{"compound": "(NH₂ + H)/Si(100)-(2×1) (1 NH₂ and 1 H per dimer, all NH₂ on the same side of the row)", "system": "reaction N-H* + MoCl5 → N-MoCl4* + HCl, at a gas pressure of 10 Pa, in a 1.18 nm² simulation cell", "method": "transition-state theory on r2SCAN+rVV10", "remark": "this method missed its lab check on sticking probabilities; a higher saddle may lie on the way; other bonds change too; the adsorbed by-product has given its proton to another atom; the saddle covers only part of the step; the saddle may be that of another motion", "log10 of the reverse rate constant in s⁻¹ (250 °C)": 9.3}
{"compound": "amorphous HfO₂ surface bearing 6.7 OH groups per nm²", "system": "reaction O-H* + HfI4 → O-HfI3* + HI at a full inhibitor layer of bis(dimethylamino)dimethylsilane (bound by SiMe2(NMe2)2 + H* → SiC4H12N* + C2H7N; 1.7 per nm²), less one molecule per cell,, at a gas pressure of 10 Pa, in a 1.19 nm² simulation cell", "method": "transition-state theory on optB88-vdW//r2SCAN+rVV10", "remark": "not checked against measurements; from a constrained structure, not a true saddle; one patch of a glass that a learned potential made; other bonds change too; the top may be a constrained point on the way into the layer; with estimated vibrations", "log10 of the reverse rate constant in s⁻¹ (250 °C)": 2.4}
{"compound": "TiN(111), with a full layer of O in the places of the next N, and H on one O in three, carrying the product of O-H* + Mo(MeCp)(CO)2(NO) → O-Mo(CO)2(NO)* + MeCpH", "system": "reaction Mo(CO)2(NO)* + H2 → Mo(CO)(NO)(H2)* + CO, supercell area of 0.93 nm²", "method": "rev-vdW-DF2//r2SCAN+rVV10", "remark": "not checked against measurements", "reaction energy (from the separated reactants to the adsorbed products) [eV]": 1.02, "reaction energy (from the separated reactants to the separated products) [eV]": 1.23, "desorption energy of the gaseous product [eV]": 0.20}
{"compound": "clean (110) surface of tungsten", "system": "MoCl5 adsorbed on a full inhibitor layer of benzenethiol (bound by PhSH → C6H5S* + ½ H2; 2.0 per nm²), less one molecule per cell,, supercell area of 1.48 nm²", "method": "transition-state theory on optB88-vdW//r2SCAN+rVV10", "remark": "not checked against measurements; with estimated vibrations", "Arrhenius activation energy of molecular desorption (400 °C) [eV]": 6.25, "log10 of the rate constant of molecular desorption in s⁻¹ (250 °C)": -41.5, "log10 of the rate constant of molecular desorption in s⁻¹ (400 °C)": -28.1, "log10 of the rate constant of molecular desorption in s⁻¹ (550 °C)": -19.6}
{"compound": "amorphous MoO₃ with an OH density of 4.1 nm⁻², as a model of native Mo oxide", "system": "reaction O-H* + Ru(tmm)(CO)3 → O-Ru(CO)3(tmm·H)* (Ru(tmm)(CO)3 = tricarbonyl(trimethylenemethane)ruthenium) at a full inhibitor layer of aniline (bound by aniline + OH* → C6H6N* + H2O; 2.7 per nm²), supercell area of 1.46 nm²", "method": "optB88-vdW//r2SCAN+rVV10", "remark": "not checked against measurements; a structure isn't fully relaxed; a surface atom is drawn up, over an unknown barrier; one patch of a glass that a learned potential made", "reaction energy (from the separated reactants to the adsorbed products) [eV]": -0.19}
{"compound": "a-Al₂O₃ (F coverage: 7.2 nm⁻²)", "system": "reaction Hf(NEtMe)4 → Hf(NEtMe)3* + NEtMe* (Hf(NEtMe)4 = tetrakis(ethylmethylamido)hafnium), at a gas pressure of 10 Pa, in a 2.22 nm² simulation cell", "method": "transition-state theory on r2SCAN+rVV10", "remark": "this method missed its lab check on sticking probabilities; one patch of a glass that a learned potential made; the slab has a lower form", "log10 of the reverse rate constant in s⁻¹ (250 °C)": -6.9, "log10 of the reaction probability per collision (250 °C)": 0.0}
{"compound": "clean (0001) surface of ruthenium", "system": "reaction C6H9* + H2O → BuCCH + OH* at a full inhibitor layer of 1-hexyne (bound by BuCCH → C6H9* + ½ H2; 6.3 per nm²), at a gas pressure of 10 Pa, in a 1.57 nm² simulation cell", "method": "transition-state theory on r2SCAN+rVV10", "remark": "this method missed its lab check on layers' densities and losses; a higher saddle may lie on the way; a lower path may exist; other bonds change too", "log10 of the reverse rate constant in s⁻¹ (250 °C)": 5.6}
{"compound": "clean (111) surface of iridium", "system": "HfCl4 adsorbed on a full inhibitor layer of (dimethylamino)trimethylsilane (bound by SiMe3(NMe2) → SiC5H14N* + ½ H2; 1.9 per nm²), less one molecule per cell,, supercell area of 1.59 nm²", "method": "optB88-vdW//r2SCAN+rVV10", "remark": "not checked against measurements", "molecular adsorption energy (negative if bound) [eV]": -2.20}
{"compound": "clean (111) surface of copper", "system": "reaction HfCp2Me2 → HfC11H13* + CH3* (HfCp2Me2 = bis(cyclopentadienyl)dimethylhafnium) at a full inhibitor layer of acetic acid (bound by AcOH → C2H3O2* + ½ H2; 6.7 per nm²), less one molecule per cell,, at a gas pressure of 10 Pa, in a 1.48 nm² simulation cell", "method": "transition-state theory on r2SCAN+rVV10", "remark": "not checked against measurements; an unconfirmed saddle; the inhibitors move aside, over an unknown barrier; with estimated vibrations", "log10 of the prefactor of the reaction from the adsorbed state in s⁻¹ (250 °C)": 12.0, "log10 of the rate constant of the reaction from the adsorbed state in s⁻¹ (250 °C)": -5.8}
{"compound": "amorphous SiO₂ surface bearing 4.1 OH groups per nm²", "system": "dicobalt hexacarbonyl tert-butylacetylene adsorbed on a full inhibitor layer of (dimethylamino)trimethylsilane (bound by SiMe3(NMe2) + H* → SiC3H9* + C2H7N; 2.8 per nm²), less one molecule per cell,, at a gas pressure of 10 Pa, in a 1.45 nm² simulation cell", "method": "transition-state theory on rev-vdW-DF2//r2SCAN+rVV10", "remark": "not checked against measurements; one patch of a glass that a learned potential made; the slab has a lower form; with estimated vibrations", "log10 of the equilibrium fractional coverage by the intact molecule, ignoring reactions (250 °C)": -8.3}
{"compound": "bare cubic TaN(100), distorted versus amorphous SiO2 with 4.1 OH per nm²", "system": "initial uptake of trichloro(cyclopentadienyl)hafnium with no inhibitor, partial pressure of the precursor: 10 Pa", "method": "transition-state theory on rev-vdW-DF2//r2SCAN+rVV10 (no better than guessing on published processes)", "remark": "this method missed its lab check on sticking probabilities; first steps on ideal surfaces, not a film's selectivity; one patch of a glass that a learned potential made; the slab has a lower form; this approach missed its lab check on selectivity; uptake on SiO2 may be too low; uptake on TaN(100) may be too high", "log10 of the uptake rate on TaN(100) over that on SiO2 (150 °C)": 2.3, "log10 of the uptake rate on TaN(100) over that on SiO2 (250 °C)": 3.1, "log10 of the uptake rate on TaN(100) over that on SiO2 (350 °C)": 3.6}
{"compound": "clean (110) surface of molybdenum", "system": "reaction MoO2Cl2 → MoO2Cl2* (between the inhibitors) at a full inhibitor layer of CF3C2H4SH (bound by CF3C2H4SH → C3H4SF3* + ½ H2; 5.9 per nm²), supercell area of 1.54 nm²", "method": "optB88-vdW//r2SCAN+rVV10", "remark": "not checked against measurements; its electronic state is in doubt; the inhibitors move aside, over an unknown barrier; the top may be a constrained point on the way into the layer", "activation barrier (from the adsorbed state) [eV]": 3.32}
{"compound": "amorphous Si3N4 with 4.3 NH2 and 4.3 NH per nm²", "system": "reaction C11H19O2* + H2O → Hthd + OH* at a full inhibitor layer of 2,2,6,6-tetramethyl-3,5-heptanedione (enol) (bound by Hthd + NH2* → C11H19O2* + NH3; 1.7 per nm²), 1.16 nm² cell, gas at 10 Pa", "method": "transition-state theory on ωB97M-V//r2SCAN+rVV10", "remark": "r2SCAN+rVV10 missed its lab check on layers' densities and losses; its edge-sharing tetrahedra may be unusually reactive; one patch of a glass that a learned potential made; the slab has a lower form", "log10 of the reaction probability per collision (250 °C)": -13.2}
{"compound": "disordered RuO2 layer on Ru(0001), with 3.8 OH per nm² (a model of ruthenium's native oxide)", "system": "tetrakis(dimethylamido)hafnium adsorbed on a full inhibitor layer of butanethiol (bound by BuSH + OH* → C4H9S* + H2O; 3.8 per nm²), less one molecule per cell,, 1.57 nm² cell", "method": "transition-state theory on rev-vdW-DF2//r2SCAN+rVV10", "remark": "not checked against measurements; its electronic state is in doubt; one patch of a glass that a learned potential made; the reference layer relaxed to a lower form; with estimated vibrations", "Arrhenius activation energy of molecular desorption (250 °C) [eV]": 0.98, "log10 of the rate constant of molecular desorption in s⁻¹ (150 °C)": 7.5, "log10 of the rate constant of molecular desorption in s⁻¹ (250 °C)": 9.7, "log10 of the rate constant of molecular desorption in s⁻¹ (350 °C)": 11.2}
{"compound": "amorphous InGaZnO4 with 6.9 OH per nm²", "system": "reaction O-H* + Hf(NEtMe)4 → O-Hf(NEtMe)3* + HNEtMe (Hf(NEtMe)4 = tetrakis(ethylmethylamido)hafnium), 2.33 nm² cell, gas at 10 Pa", "method": "transition-state theory on HSE06-D3(BJ)//r2SCAN+rVV10", "remark": "not checked against measurements; one patch of a glass that a learned potential made; other bonds change too; the slab has a lower form", "Arrhenius activation energy of desorption of the gaseous product (250 °C) [eV]": 0.84, "log10 of the rate constant of desorption of the gaseous product in s⁻¹ (250 °C)": 10.1}
{"compound": "wurtzite CoO(0001) with 5.7 bridging OH per nm² (a model of cobalt's native oxide), carrying the product of Mo(CO)6 → Mo(CO)5* + CO", "system": "reaction Mo(CO)5* + H2 → Mo(CO)4(H2)* + CO, at a gas pressure of 10 Pa, in a 1.40 nm² simulation cell", "method": "transition-state theory on r2SCAN+rVV10", "remark": "not checked against measurements; a lower path may exist; the ligand could probably leave far faster unaided", "log10 of the net rate per site in s⁻¹, ignoring competing reactions (150 °C)": -7.0, "log10 of the net rate per site in s⁻¹, ignoring competing reactions (250 °C)": -4.5, "log10 of the net rate per site in s⁻¹, ignoring competing reactions (350 °C)": -2.7, "log10 of the net rate per site in s⁻¹, ignoring competing reactions (450 °C)": -1.5}